| formula | system | method | result |
|---|---|---|---|
| layered hexagonal (held flat) ZnO with Cd on 8.33% of the cation sites | clamped to the wurtzite phase's (0001) plane at 0% biaxial strain, one quasi-random Zn44Cd4O48 cell | r2SCAN+rVV10 | volume per cation 22.09 Å3; c/a ratio 1.477; mean in-plane stress (tensile positive) -17.7 GPa |
| antipolar o-Hf0.5Zr0.5O2 (Pbca) with 6.25% of cation sites occupied by La and 6.25% by Ta | in-plane lattice fixed to the polar phase's (001) plane at -2% biaxial strain, most stable orientation of this phase, one Hf14Zr14La2Ta2O64 special quasirandom structure | r2SCAN+rVV10 | volume per cation 33.84 Å3; mean in-plane stress (tensile positive) -0.1 GPa |